Computed values

We ran r²SCAN on the (100) twin boundary in monoclinic HfO2 with Y substituted on a Hf site (most stable site, charge -1, one solute atom per 1.10 nm²) (remark: no finite-size charge correction) and found that its solute-to-nearest-O distance for the Y solute is 2.17 angstrom, its Q_Bader(Y solute) is 2.24 e and its atomic volume of the Y solute (Voronoi) is 10.9 Å3.